DFT results

We ran ωB97M-V/SMD//B3LYP-D4 with no outer waters on [MoO2(H3SiO4)2(H2O)2]⁰(aq) (distorted octahedral, singlet, ligand bound by 2 O, protonated at O ×6; ligand, in any protonation state: silicate) and found that its Mo-O(ligand) bond order (Wiberg) is 0.66, its Wiberg bond index between molybdenum and the oxo oxygen is 1.75 and its molybdenum–water Wiberg bond order (WBO) is 0.18.